Calculated properties

4H-SiC [P6$_{3}$mc], magnesium dopant on a silicon site paired with a missing silicon atom (MgSi–VSi), 4H polytype, charge +1, spin 3/2, on the quasi-cubic site of Si and the quasi-cubic site of Si, about C1 symmetry, nucleus: C with 3 Si at 1.84 to 1.86 Å, with the most spin, mean of 2 alike by HSE06 (remark: a state with opposed spins is lower; the ground state is unsure) → isotropic ¹³C hyperfine coupling constant 36.0 MHz, b(¹³C) (where A∥ = a + 2b) 20.9 MHz, N↑ − N↓ in the atom's Voronoi cell 0.745 electrons, site-projected net spin of s character (PAW sphere) 0.028 electrons, N$_{p}$↑ − N$_{p}$↓ in the atom's PAW sphere 0.357 electrons
O vacancy near the interface in HfO$_{2}$/SiO$_{2}$/Si(001), 1.1 Å into the amorphous HfO2 from interface 2, the first interface of SiO2 with HfO2, total charge +1, reaction: H in the O vacancy → the vacancy + H on a nearby anion by HSE06 (remark: one path at one site in one model; the products have a lower arrangement; not checked against measurements) → back-reaction barrier, E$_{b}$,rev 0.46 eV, energy change of the reaction (products minus reactants) 2.59 eV
Sc-doped polar orthorhombic HfO$_{2}$ (Pca2₁) with Sc on 6.25% of cation sites and charge-compensating vacancies on 1.56% of O sites, (111) film, -3% biaxial strain, Hf$_{30}$Sc$_{2}$O$_{63}$ SQS cell, single domain, axis 1 = long axis, axis 3 ∥ P (fluorite reference) by r²SCAN+rVV10 (remark: not checked against measurements) → e33 piezoelectric coefficient -1.83 C/m2, e31 piezoelectric coefficient -0.81 C/m2, e32 piezoelectric coefficient -1.53 C/m2, e15 piezoelectric coefficient -0.06 C/m2, e24 piezoelectric coefficient 0.71 C/m2
C2 adsorbed on Rh(111) by optB88-vdW//rev-vdW-DF2 (remark: the same calculation in rev-vdW-DF2 missed its lab check) → formation energy referenced to gas-phase CH$_{4}$ and H$_{2}$ 3.63 eV
transition state for the gas-phase protolysis reaction SiH$_{2}$Cl$_{2}$ + HN(CH$_{3}$)$_{2}$ → SiHCl$_{2}$N(CH$_{3}$)$_{2}$ + H$_{2}$, on the singlet surface by ωB97X-D3(BJ) → length of the Si-H bond being cleaved 1.86 Å, Mayer bond order for the Si-H bond being cleaved 0.48, length of the H-N bond being cleaved 1.27 Å, Mayer bond order for the H-N bond being cleaved 0.40, incipient Si–N bond distance 1.83 Å, Mayer bond order of the forming Si-N bond 0.80
indium gallium oxide (amorphous, 1 In per 1 Ga), Ga atom (bonded to 4 O; 3.70 Å from the defect) at an O vacancy (charge 0; the missing O was bonded to 3 In and 1 Ga; nearest metals Ga at 1.8 Å, In at 1.8 Å, In at 2.2 Å, In at 2.5 Å and Ga at 3.3 Å) by r2SCAN (remark: not checked against measurements; a learned potential made the glass; with the core hole its sign may differ) → initial-state Ga 1s core-level shift (CLS) from the mean Ga binding energy in the defect-free film 0.08 eV, initial-state ΔBE(Ga 1s) vs. the same atom without the defect -0.04 eV
polar orthorhombic HfO$_{2}$ [Pca2$_{1}$], titanium dopant on a hafnium site (TiHf) by HSE06 (remark: this method missed its lab check on levels) → FWHM at 300 K of the luminescence from hole capture by a centre of charge -1 0.68 eV
amorphous InGaZnO$_{4}$, In atom (bonded to 5 O; 3.29 Å from the defect) at an O vacancy holding one H (charge -1; as H on metal; the missing O was bonded to 1 In, 1 Ga and 1 Zn; nearest metals In at 1.8 Å, Zn at 1.9 Å, Ga at 2.1 Å, In at 2.7 Å and In at 3.5 Å) by r2SCAN (remark: such values missed their lab check, which had only other elements; a learned potential made the glass; it may ionize in a larger cell; metals trap two of the electrons, and in HSE06 such forms are almost never as stable as charge +1) → C_Q(¹¹⁵In) -172 MHz, asymmetry parameter of the nuclear quadrupole interaction 0.72
aqueous conversion of [LaF3(OH)(H2O)3]⁻ (distorted capped trigonal prismatic, singlet) to [LaF3(OH)(H2O)]⁻ (trigonal bipyramidal, singlet), any H2O consumed or released counted as liquid water by ωB97M-V/SMD//B3LYP-D4 with no outer waters (remark: not checked against measurements) → ΔG°(25 °C) -17.2 kJ/mol
reaction NbCp(CO)4* → NbCp(CO)3* + CO* on Si-terminated NbSi2(10-12) by harmonic transition-state theory on RPBE//rev-vdW-DF2 (remark: the surface itself rearranges) → log10(k$_{rev}$/s⁻¹) at 300 °C, per site at unit coverages -3.1
zinc-blende GaP [F-43m], vanadium (V, which isn't a vacancy) on Ga's site by DD-RSH-CAM (remark: this method missed its lab check) → most positive thermodynamically stable charge state 0.00 e, lowest value of q among the stable charge states -1 e
the aqueous cleavage of the Si-Si bond of SiH(SiH3)2-SiH3 (a cluster model of silicon) by water (helped by H3PO4), 3 further explicit waters, etchant at 1 mol/L, associative path by r²SCAN-D4/SMD//B3LYP-D4 (remark: this method missed its lab check) → Gibbs free energy barrier at 25 °C (largest rise from the reactants or any preceding minimum) 158.9 kJ/mol, log10 of the pseudo-first-order Eyring rate constant per bond in s⁻¹ at 25 °C and 1 mol/L etchant -15.0
a free-standing (011) film of 8 cation layers cut from monoclinic (P21/c) ZrO2, with 3 HF taken up on each face per 38 Å² cell by r²SCAN+rVV10 (remark: not checked against measurements) → cation Bader charge averaged over cation layer 1 on both sides (layer 1 = outermost) 2.74 e, cation Bader charge averaged over cation layer 2 on both sides (layer 1 = outermost) 2.68 e, cation Bader charge averaged over cation layer 3 on both sides (layer 1 = outermost) 2.67 e, cation Bader charge averaged over cation layer 4 on both sides (layer 1 = outermost) 2.67 e
gas-phase dissociative ionization e⁻ + Si(OH)(OtBu) → Si(OtBu) + OH⁺ + 2 e⁻ by CCSD(T)//ωB97X-D3(BJ) (remark: not checked against measurements) → thermochemical threshold at 0 K 18.25 eV
gas-phase reaction SiMe2(NH2)2 → SiMe(NH2)2 + Me by r²SCAN-D4//PBE0-D3(BJ) → DH_298 (bond dissociation enthalpy) 357.1 kJ/mol
gallium zinc oxide (amorphous, 2 Ga per 1 Zn), Zn atom (neighbours O at 1.95, 1.96, 2.03 and 2.46 Å; nearest metal Zn at 3.01 Å; 2.07 Å from the defect) at an O vacancy holding one H (charge 0; as H on metal; the missing O was bonded to 2 Ga and 2 Zn; nearest metals Ga at 1.9 Å, Zn at 2.1 Å, Ga at 2.1 Å, Zn at 3.2 Å and Ga at 3.2 Å) by r2SCAN (remark: a learned potential made the glass; this form is never the stable one in HSE06) → spin-up minus spin-down s-electron count in the atomic PAW sphere 0.012 electrons, n$_{p}$↑ − n$_{p}$↓ within the atomic PAW sphere 0.012 electrons, local d spin magnetization in the PAW sphere 0.006 electrons
cyclo[CCH$_{2}$CHCHCHCHCHCH] adsorbate on the Al-terminated θ-CuAl$_{2}$(001) facet by optB88-vdW//rev-vdW-DF2 (remark: the same calculation in rev-vdW-DF2 missed its lab check) → formation energy referenced to gas-phase CH$_{4}$ and H$_{2}$ 8.32 eV
a-SiO$_{2}$ (4.1 OH/nm²), MoOF4 adsorbed on a full inhibitor layer of (dimethylamino)trimethylsilane (bound by SiMe3(NMe2) + H* → SiC3H9* + C2H7N; 2.8 per nm²), less one molecule per cell,, A = 1.45 nm², P = 10 Pa by transition-state theory on optB88-vdW//r²SCAN+rVV10 (remark: not checked against measurements; one patch of a glass that a learned potential made; the slab has a lower form; with estimated vibrations) → log10(θ) at adsorption-desorption equilibrium for the intact molecule, 400 °C, reactions ignored -7.0
CH_ad → C$_{ad}$ + H_ad on Co/Si-terminated CoSi$_{2}$(110) by rev-vdW-DF2 (remark: not checked against measurements) → reaction energy with each species adsorbed separately 0.91 eV
the reaction RuO4* → RuO3* + O* on Ru(0001) precovered with 7.9 NH per nm², 1.02 nm² cell by optB88-vdW//rev-vdW-DF2 (remark: the same calculation in rev-vdW-DF2 missed its lab check on clean surfaces' barriers; the layer rearranges into a higher form than its reference, and a lower one may exist; the clean surface's value is doubtful; the top lies below the separated reactants or products) → E$_{TS}$(covered) − E$_{TS}$(clean), both relative to the gas phase 1.04 eV
CrB-type YGe, r2SCAN cell and atomic positions, with b > a > c by PBEsol → resistivity–mean free path product for transport along a, constant-λ approximation 65.6 ×10⁻¹⁶ Ω m², ρ₀λ product along b (constant mean free path approximation) 33.1 ×10⁻¹⁶ Ω m², ρλ along the c axis at constant λ 8.28 ×10⁻¹⁶ Ω m², product of bulk resistivity and electron mean free path ρ$_{0λ}$ (constant λ, conductivity averaged over directions) 18.1 ×10⁻¹⁶ Ω m²
the reaction CH3CH2CH2* → CH3CHCH2* + H* on Al/Ir-terminated IrAl(110) by r²SCAN+rVV10//rev-vdW-DF2 (remark: the same calculation in rev-vdW-DF2 missed its lab check) → activation energy from the adsorbed reactant 0.52 eV
isolated slab of 12 cation layers cleaved from bulk α-Al$_{2}$O$_{3}$ (corundum, R$\bar{3}$c) along the (10$\bar{1}$0) plane, top and bottom surfaces each with 3 H$_{2}$O added per 62 Å², Miller indices of the 4.8 × 4.8 × 13.0 Å cell by r²SCAN+rVV10 (remark: not checked against measurements) → relative energy (bulk R$\bar{3}$c corundum plus free H$_{2}$O at 0 K taken as zero) 151.4 meV per cation
a-Si$_{3}$N$_{4}$ surface bearing 4.3 NH$_{2}$ groups and 4.3 NH groups per nm², reaction N-H* + Ru(tmm)(CO)3 → N-Ru(CO)3(tmm·H)* (Ru(tmm)(CO)3 = tricarbonyl(trimethylenemethane)ruthenium) at a full inhibitor layer of dichlorodimethylsilane (bound by SiMe2Cl2 + H* → SiC2H6Cl* + HCl; 2.6 per nm²), A = 1.16 nm², P = 10 Pa by transition-state theory on optB88-vdW//r²SCAN+rVV10 (remark: not checked against measurements; from a constrained structure, not a true saddle; its edge-sharing tetrahedra may be unusually reactive; one patch of a glass that a learned potential made; the slab has a lower form; with estimated vibrations) → activation energy of the reaction from the adsorbed state, from the local Arrhenius slope at 250 °C 2.63 eV, log10 k$_{fwd}$ (k$_{fwd}$ in s⁻¹, adsorbed reactant) at 250 °C -12.2, log10 of the rate constant of the reverse reaction in s⁻¹ at 250 °C 12.3, log10(r$_{fwd}$ / s⁻¹) per site at 250 °C, reverse reaction neglected -19.6